{"compound": "double perovskite LiLa₂RuO₆", "system": "-2.4% biaxial strain in the (001) plane", "method": "r2SCAN", "distance from La to its farthest first-shell neighbor [Å]": 2.760, "strain component in the direction normal to (001) [%]": 1.974}
{"compound": "LaYFe₂CGe₂", "space_group": "#8", "system": "+0.5% uniaxial strain along [100]", "method": "r2SCAN", "distance from La to its farthest first-shell neighbor [Å]": 2.723, "mean transverse strain ε_trans [%]": -0.092}
{"compound": "La₄CoBiSb", "space_group": "#38", "system": "+1.5% uniaxial strain along [100]", "method": "r2SCAN", "distance from La to its farthest first-shell neighbor [Å]": 2.948, "mean transverse strain ε_trans [%]": -0.305}
{"compound": "LaPt₄CuGa₂", "space_group": "#12", "system": "-0.75% biaxial strain in the (001) plane", "method": "r2SCAN", "distance from La to its farthest first-shell neighbor [Å]": 3.115, "strain component in the direction normal to (001) [%]": 0.818}
{"compound": "BaLa₂O₄", "space_group": "#63", "system": "-0.75% uniaxial strain along [100]", "method": "r2SCAN", "distance from La to its farthest first-shell neighbor [Å]": 2.556, "mean transverse strain ε_trans [%]": 0.178}
{"compound": "Ba2LaRuO6", "space_group": "P-1", "method": "HSE06", "distance from La to its farthest first-shell neighbor [Å]": 2.352}
{"compound": "lanthanum yttrium oxide (LaYO₃)", "space_group": "#74", "system": "-1% biaxial strain in the (100) plane", "method": "HSE06", "distance from La to its farthest first-shell neighbor [Å]": 2.455, "strain component in the direction normal to (100) [%]": 0.814}
{"compound": "La3FeAl2O9", "space_group": "Cmmm", "system": "-0.8% uniaxial strain along [010]", "method": "r2SCAN", "distance from La to its farthest first-shell neighbor [Å]": 2.736, "mean transverse strain ε_trans [%]": 0.194}
{"compound": "La₄Pd₃Rh", "space_group": "#2", "system": "+2% biaxial strain in the (001) plane", "method": "r2SCAN", "distance from La to its farthest first-shell neighbor [Å]": 3.326, "strain component in the direction normal to (001) [%]": -2.466}
{"compound": "LaYAl₂O₆", "space_group": "#44", "system": "at 6 GPa", "method": "r2SCAN", "distance from La to its farthest first-shell neighbor [Å]": 2.922, "volume change [%]": -2.724}
{"compound": "La₂Mo₂C₃", "space_group": "#12", "system": "-1.5% biaxial strain in the (100) plane", "method": "r2SCAN", "distance from La to its farthest first-shell neighbor [Å]": 2.736, "strain component in the direction normal to (100) [%]": 1.219}
{"compound": "La8Sb3As2S3", "space_group": "C2/m", "system": "+1% uniaxial strain along [001]", "method": "r2SCAN", "distance from La to its farthest first-shell neighbor [Å]": 3.200, "mean transverse strain ε_trans [%]": -0.284}
{"compound": "La₃Cu₂Ge₄", "space_group": "#12", "system": "+2.4% uniaxial strain along [100]", "method": "r2SCAN", "distance from La to its farthest first-shell neighbor [Å]": 3.450, "mean transverse strain ε_trans [%]": -0.481}
{"compound": "La₄CuO₇", "space_group": "#12", "system": "at 5 GPa", "method": "r2SCAN", "distance from La to its farthest first-shell neighbor [Å]": 2.805, "volume change [%]": -3.620}
{"compound": "LaCe₂In₂", "space_group": "#44", "system": "-0.8% uniaxial strain along [100]", "method": "PBEsol", "distance from La to its farthest first-shell neighbor [Å]": 3.851, "mean transverse strain ε_trans [%]": 0.347}
{"compound": "La₃AsS₃", "space_group": "#11", "system": "-0.8% uniaxial strain along [001]", "method": "HSE06", "distance from La to its farthest first-shell neighbor [Å]": 3.153, "mean transverse strain ε_trans [%]": 0.220}
{"compound": "Ba₂LaTaO₆", "space_group": "#12", "system": "-0.5% uniaxial strain along [100]", "method": "r2SCAN", "distance from La to its farthest first-shell neighbor [Å]": 2.385, "mean transverse strain ε_trans [%]": 0.146}
{"compound": "La₇YO₁₂", "space_group": "#6", "system": "+1.6% biaxial strain in the (001) plane", "method": "HSE06", "distance from La to its farthest first-shell neighbor [Å]": 2.805, "strain component in the direction normal to (001) [%]": -1.091}
{"compound": "LaCe2Sn3Bi6", "space_group": "C2/m", "system": "+2% uniaxial strain along [010]", "method": "r2SCAN", "distance from La to its farthest first-shell neighbor [Å]": 3.618, "mean transverse strain ε_trans [%]": -0.680}
{"compound": "La₄GeSi₃", "space_group": "#25", "system": "-1.5% biaxial strain in the (001) plane", "method": "r2SCAN", "distance from La to its farthest first-shell neighbor [Å]": 3.326, "strain component in the direction normal to (001) [%]": 0.879}